{"compound": "W4O11", "space_group": "P2/c", "method": "DFT (r2SCAN)", "shear modulus μ [GPa]": 49, "tensile modulus [GPa]": 127}
{"compound": "Ti5CoSb2", "space_group": "I4/mcm", "method": "DFT (r2SCAN)", "shear modulus μ [GPa]": 57, "tensile modulus [GPa]": 148}